Computed values

Cs6Ni5F16 (Cmce) | r²SCAN+U | mean Bader basin volume V_Bader of Cs 33.9 Å3 | mean Bader basin volume V_Bader of Ni 8.8 Å3 | mean Bader basin volume V_Bader of F 14.6 Å3
Sr2Mg3 (Cmce) | r2SCAN meta-GGA | unscreened Drude plasma energy 3.59 eV | minimum unscreened plasma energy over polarizations 2.84 eV | first (lowest) plasmon energy 8.95 eV | Q_LSP (−ε′/ε″) at 633 nm 1.8 | solar absorptivity of the opaque material 25 % | visible light transmission (VLT) through a 10 nm film 52 %
Nb2PdIn (Pmma) | r2SCAN meta-GGA | σ_abs/V for a small spherical nanoparticle in water at λ = 400–700 nm 13 μm²/μm³ | σ_abs/V for a small spherical nanoparticle in water at λ = 700–1350 nm 4.4 μm²/μm³
HfTeS (P3m1) | r²SCAN+rVV10 | lightness (L*) 73 | CIE a* 2 | CIE b* 23 | chroma in the CIE L*a*b* colour space 23
MoPt2Ge2Si (Pmc21) | r2SCAN meta-GGA | reflectivity at 450 nm 46 % | reflectivity at 550 nm 47 % | reflectivity at 633 nm 48 % | reflectivity at 650 nm 48 %
LaYCu3 (Cmcm) | r2SCAN meta-GGA | bare plasma frequency ωpl 3.63 eV | root-mean-square Fermi velocity 3.93 ×10⁵ m/s | bulk resistivity × electron mean free path 15.9 ×10⁻¹⁶ Ω m² | minimum plasma energy ħω_p 3.06 eV | plasma frequency along the direction where it is highest 4.33 eV | resistivity scaling figure of merit ρλ for the best axis 11.2 ×10⁻¹⁶ Ω m²
Li3VO4·6H2O (R3) | r2SCAN meta-GGA | E_f -1.50 eV per atom
Ni2PdAsTe (P21/m) | r2SCAN meta-GGA | DOS at EF with SOC 0.57 per eV per atom
AgMgRuF6 (P-31c) | r2SCAN meta-GGA | Nv at 300 K 7.2e+20 cm⁻³ | energy separation to the next valence band of the same spin 0.00 eV | energy distance to the opposite-spin VBM 0.33 eV
In3Bi (P4/mmm) | r²SCAN+rVV10 | mean Bader basin volume V_Bader of In 26.2 Å3 | mean Bader basin volume V_Bader of Bi 32.2 Å3
Zr3Co2Pd (P4/mmm) | r2SCAN meta-GGA | reflectivity at 450 nm 41 % | reflectivity at 550 nm 48 % | reflectivity at 633 nm 50 % | reflectivity at 650 nm 50 %
Cs2IrO2F4 (C2/m) | r2SCAN meta-GGA | computed direct gap Eg^dir 0.39 eV
Cs3Sn2GeBr9 (P-3m1) | r²SCAN+rVV10 | electron effective mass for density of states calculations 0.71 mₑ | effective conduction band density of states (300 K) 1.5e+19 cm⁻³ | ΔE to next CB 0.00 eV | mh 0.056 mₑ | m*_DOS,h 0.049 mₑ | Nv at 300 K 2.7e+17 cm⁻³
Ba2Pt5P (I4mm) | r2SCAN meta-GGA | E_f -0.86 eV per atom
Ca3Fe3N5 (P-1) | r²SCAN shifted to the HSE06 gap | refractive index n (λ → ∞) 2.82 | ε∞ 7.95 | refractive index at 589 nm 3.40 | optical anisotropy Δn in the long-wavelength limit 0.268 | birefringence value (Δn) at λ = 589 nm 0.457 | E_onset (direct absorption, α = 1/μm) 2.16 eV
KTl3U2S6 (C2/m) | r²SCAN+rVV10 | energy separation to the next valence band of the same spin 0.26 eV
MgRu6As4 (P-6m2) | r2SCAN meta-GGA | minimum Ru–As interatomic distance 2.39 angstrom | minimum Mg–As interatomic distance 2.95 angstrom
Cu5Zn4Te3O18 (C2/c) | r2SCAN meta-GGA | total magnetic moment per atom 0.00 μ_B/atom
CaNiAsH2 (P63/mmc) | r2SCAN meta-GGA | average Bader charge of Ca 1.46 e | average Bader charge of Ni 0.00 e | average Bader charge of As -0.68 e | average Bader charge of H -0.39 e
V3Cr2Ni (P4/mmm) | r2SCAN meta-GGA | Ni quadrupolar coupling constant CQ (absolute value) 6.02 MHz | highest-frequency Ni NQR line 3.01 MHz
Sc2VTe4 (Cm) | r²SCAN+rVV10 | highest spin moment in any atom-centred sphere 2.46 μ_B
C6H3CsN2O6 (P-1) | r²SCAN+rVV10 | single-crystal elastic constant C45 -4.9 GPa | single-crystal elastic constant C46 -5.6 GPa | single-crystal elastic constant C56 4.5 GPa
Ti2VTe6 (C2/m) | r²SCAN+rVV10 | highest spin moment in any atom-centred sphere 1.77 μ_B
CsCd2Zn2As3 (P4mm) | r²SCAN+rVV10 | hole effective mass in the ab plane 0.45 mₑ | mh* along c 3.9 mₑ
CaTiTa(PO4)3 (R3c) | r²SCAN+U shifted to the HSE06 gap | refractive index perpendicular to the c axis at 589 nm 1.86 | index of refraction for c-polarized light (589 nm) 1.89
Ni4PdAlP (P4/mmm) | r2SCAN meta-GGA | lightness (L*) 82 | CIE a* 3 | CIE b* 4 | chroma in the CIE L*a*b* colour space 4
K2BC3N3 (Fdd2) | r2SCAN meta-GGA | main component Vzz of the EFG tensor at K -1.69 ×10²¹ V/m² | EFG asymmetry (K) 0.19 | K quadrupolar coupling constant CQ (absolute value) 2.46 MHz | highest-frequency K NQR line 1.24 MHz | main component Vzz of the EFG tensor at B -0.84 ×10²¹ V/m² | EFG asymmetry (B) 0.00
Hg3SnO2F6 (P-3m1) | r²SCAN+rVV10 | energy offset between the first and second valence bands 0.13 eV
RbAu(IO3)4 (C2) | r2SCAN meta-GGA | average Bader charge of Rb 0.90 e | average Bader charge of Au 1.27 e | average Bader charge of I 2.68 e | average Bader charge of O -1.07 e
NiCuSn2 (Pmma) | r2SCAN meta-GGA | interband contribution to ε2 at 0.5 eV 121 | interband contribution to ε2 at 0.75 eV 76 | interband contribution to ε2 at 1 eV 40 | interband contribution to ε2 at 1.25 eV 28 | interband contribution to ε2 at 1.5 eV 21 | interband contribution to ε2 at 2 eV 16
U(PO4)(OH) (Cmce) | r²SCAN+U | total magnetic moment per atom 0.00 μ_B/atom
Tl2Ce2MnS6 (C2/m) | r²SCAN+rVV10 | minimum Mn–S interatomic distance 2.57 angstrom | minimum Ce–S interatomic distance 2.72 angstrom | minimum Tl–S interatomic distance 3.17 angstrom